First-principles data

Crystal	Space group	Theory	Volume [A^3/atom]
CaAg4Al8Si	P4mm	r2SCAN	19
Mg<sub>6</sub>SnO<sub>3</sub>	P-3m1	r2SCAN	14
YReB<sub>2</sub>	Pnma	r2SCAN	13
Hg<sub>2</sub>ZnIn<sub>6</sub>P<sub>5</sub>S<sub>4</sub>	I-4m2	r2SCAN+rVV10	25
W<sub>5</sub>Mo	Cmmm	r2SCAN+rVV10	16
Bi<sub>6</sub>IrO<sub>12</sub>	R-3	r2SCAN	15
AgPbZrNbO<sub>6</sub>	R3	r2SCAN	13
Hf<sub>7</sub>Ti<sub>2</sub>O<sub>9</sub>	P-62m	r2SCAN+U	12
Zr<sub>7</sub>NbW	R3	r2SCAN	22
magnesium nitride	P6<sub>3</sub>/mmc	r2SCAN	13
Ca3Lu2Ta2Mo3O20	P2/c	HSE06	13
SrAlGeO<sub>3</sub>(BO<sub>3</sub>)	R-3	r2SCAN	11
AlSiP	Pmn2<sub>1</sub>	r2SCAN+rVV10	20
Ir<sub>3</sub>Ga<sub>4</sub>Al	P-4n2	r2SCAN	15
CuBe4N3	R-3m	r2SCAN+rVV10	8
WSi<sub>4</sub>As<sub>2</sub>P<sub>4</sub>	P-6m2	rev-vdW-DF2	20